Computed values

MnFe5Sn2Ge2 [Cm] was studied in PBE+rVV10L, where its magnetization M equals 1.10 μ_B/atom.

Pb2TiTaO6 [P4/mmm] (-1% uniaxial strain parallel to [100]) was studied in LDA (remark: doubtful), where its magnetization M equals 0.00 μ_B/atom.

Within RPBE, TiCo2Al [P4/mmm] is found to have a magnetization M of 0.24 μ_B/atom. Measurements on TiCo2Al (L2_1 Heusler, Fm-3m) find a saturation moment per atom of 0.185 μB.

TaVO4 [P-42_1m] ((100)-layered antiferromagnetic order) was studied in PBEsol, where its magnetization M equals 0.00 μ_B/atom.

Within rSCAN, SrInMnO4 [I4mm] (remark: not the ground state) is found to have a magnetization M of 0.56 μ_B/atom.

FePt2Ni [P4/mmm] was studied in LDA, where its magnetization M equals 1.16 μ_B/atom.

Within PBEsol, MgNd [P4/mmm] (+1% (001) biaxial strain) is found to have a magnetization M of 0.00 μ_B/atom.

CuCd3Zn4O8 [Cm] was studied in HSE06, where its magnetization M equals 0.06 μ_B/atom.

rock-salt CrN [Fm-3m] was studied in r²SCAN (remark: not the ground state), where its magnetization M equals 1.47 μ_B/atom.

Within PBE+U, Rb2MnW3O12 [R-3m] is found to have a magnetization M of 0.17 μ_B/atom.

MnFCl [F-43m] was studied in HSE06 (remark: not the ground state), where its magnetization M equals 1.67 μ_B/atom.

Within PBE+U, Mn2SeSO8 [Amm2] is found to have a magnetization M of 0.83 μ_B/atom.

Within revTPSS, CoPtNi [P3m1] is found to have a magnetization M of 0.93 μ_B/atom.

Mn2SeTe [P4mm] was studied in LDA (VWN), where its magnetization M equals 0.71 μ_B/atom.

MoVS4 [P-6m2] (+1.5% (0001) biaxial strain) was studied in PBEsol, where its magnetization M equals 0.11 μ_B/atom.

RhCo [R-3m] was studied in rSCAN, where its magnetization M equals 1.36 μ_B/atom.

Within PBE, a two-dimensional (2D) nanosheet of Mn2PBiS6 is found to have a magnetization M of 0.80 μ_B/atom.

Within LAK, siderite (FeCO3) [R-3c] (biaxially strained by +1.6% in the (0001) plane, cell otherwise fixed) is found to have a magnetization M of 0.80 μ_B/atom.

Within PBE, Ba2MgIrO6 [Fm-3m] (remark: not the ground state) is found to have a magnetization M of 0.27 μ_B/atom.

Within PBE, VMnP [P4/nmm] is found to have a magnetization M of 0.35 μ_B/atom.

Within PBEsol, Ru4RhCo3 [Pmm2] (remark: doubtful) is found to have a magnetization M of 0.31 μ_B/atom.

Within HSE03, Y3TiO6 [P-62m] (biaxially strained by +2% in the (0001) plane, cell otherwise fixed) is found to have a magnetization M of 0.09 μ_B/atom.

Within PBEsol, B2 FeCo [Pm-3m] is found to have a magnetization M of 2.24 μ_B/atom. Experiment gives it a saturation moment per atom of 2.35 μB (CsCl type (B2), atomically ordered).

Within LDA, MoReS2Se2 [P-6m2] is found to have a magnetization M of 0.00 μ_B/atom.